Calculated properties

Q: What does HSE06 on r2SCAN geometries give for an O atom (bonded to 3 In; 3.13 Å from the defect) at interstitial H (charge -1; as a hydroxyl; nearest metals Zn at 2.4 Å, Zn at 2.5 Å, In at 2.6 Å, Zn at 2.7 Å and In at 2.9 Å) in indium zinc oxide (amorphous, 1 In per 5 Zn) (remark: such values missed their lab check; a learned potential made the glass; it may ionize in a larger cell; metals trap two of the electrons, and in HSE06 such forms are almost never as stable as charge +1)?
A: The C_Q(¹⁷O) is 3.98 MHz.